We ran r2SCAN on glassy tin gallium hafnium oxide (Sn$_{0.68}$Ga$_{0.21}$Hf$_{0.11}$O$_{1.895}$) (remark: a learned potential made the glass) and found that its ε(0) is 14.050.
We ran r2SCAN on glassy silicon lanthanum oxide (Si$_{0.6}$La$_{0.4}$O$_{1.8}$) (remark: a learned potential made the glass) and found that its ε(0) is 12.398.
When amorphous Ge32Sb16Se31Te21 is calculated with r2SCAN (remark: a learned potential made the glass), the ε(0) is 27.098.
We ran r2SCAN on amorphous Ge25Si18Te39S18 (remark: a learned potential made the glass) and found that its ε(0) is 14.071.
We ran r2SCAN on glassy hafnium zirconium lanthanum yttrium oxide (Hf$_{0.51}$Zr$_{0.24}$La$_{0.18}$Y$_{0.07}$O$_{1.875}$) (remark: a learned potential made the glass) and found that its ε(0) is 21.025.
When glassy hafnium scandium zirconium oxide (Hf$_{0.76}$Sc$_{0.18}$Zr$_{0.06}$O$_{1.91}$) is calculated with r2SCAN (remark: a learned potential made the glass), the ε(0) is 20.796.
When amorphous Si79Ba21 oxynitride with 61% N is calculated with r2SCAN (remark: a learned potential made the glass), the ε(0) is 9.335.
We ran r2SCAN on glassy zinc silicon oxide (Zn$_{0.71}$Si$_{0.29}$O$_{1.29}$) (remark: a learned potential made the glass) and found that its ε(0) is 9.417.
When glassy As-Ge-Se (31 at.% Ge and 31 at.% Se, balance As) is calculated with r2SCAN (remark: a learned potential made the glass), the ε(0) is 15.608.
When amorphous Ti38Nb36Ge26 oxide is calculated with r2SCAN (remark: a learned potential made the glass), the ε(0) is 18.102.
When glassy hafnium yttrium scandium oxide (Hf$_{0.65}$Y$_{0.27}$Sc$_{0.08}$O$_{1.825}$) is calculated with r2SCAN (remark: a learned potential made the glass), the ε(0) is 21.122.
When glassy titanium tantalum oxide (Ti$_{0.86}$Ta$_{0.14}$O$_{2.07}$) is calculated with r2SCAN (remark: a learned potential made the glass), the ε(0) is 28.330.
When glassy hafnium tantalum silicon oxide (Hf$_{0.83}$Ta$_{0.12}$Si$_{0.05}$O$_{2.06}$) is calculated with r2SCAN (remark: a learned potential made the glass), the ε(0) is 17.644.
We ran r2SCAN on glassy boron silicon aluminum barium oxide (B$_{0.26}$Si$_{0.26}$Al$_{0.25}$Ba$_{0.23}$O$_{1.515}$) (remark: a learned potential made the glass) and found that its ε(0) is 7.567.
When glassy SiCaAlON (21.7 at.% Si, 10.7 at.% Ca, 7.1 at.% Al, 52 at.% O and 8.5 at.% N) is calculated with r2SCAN (remark: a learned potential made the glass), the ε(0) is 8.187.
We ran r2SCAN on glassy zinc indium germanium oxide (Zn$_{0.49}$In$_{0.38}$Ge$_{0.13}$O$_{1.32}$) (remark: a learned potential made the glass) and found that its ε(0) is 14.208.